Computed values

Q: What does PBEsol ΔSCF on r²SCAN geometries give for O on As's site next to interstitial H in zinc-blende GaAs (space group F-43m) (charge +2, atom: As with 4 Ga at 2.40 to 2.51 Å, 3.0 Å from the defect) (remark: such values missed their lab check; one k-point can split like atoms by about 0.3 eV)?
A: The core-level As 3d binding-energy shift (relative to the perfect crystal) is 0.58 eV.

Q: What does PBEsol ΔSCF on r²SCAN geometries give for As on Si's site next to interstitial O in α-quartz SiO2 (space group P3221) (charge +1, atom: As with 4 O at 1.67 to 1.73 Å, part of the defect) (remark: such values missed their lab check)?
A: The core-level As 3d binding-energy shift (relative to As on Si's site at charge +1) is -0.13 eV.

Task: estimate the r²SCAN ΔSCF on HSE06 geometries result for an As atom (bonded to 1 Ga at 2.47 Å, 1 As at 2.49 Å and 1 In at 2.65 Å; 2.3 Å from the defect's centre; 1.0 Å into the In0.5Ga0.5As from the interface) at a regular As-As bond with added H (charge +1; 1.4 Å into the In0.5Ga0.5As from the interface) in a stack of As-terminated In0.5Ga0.5As(001) capped with Al2O3 (remark: atoms' shifts narrowly missed their lab check; one small model of the interface; the alloy is an ordered stand-in).
Answer: core-level As 3d binding-energy shift (relative to the same atom without the defect) 0.14 eV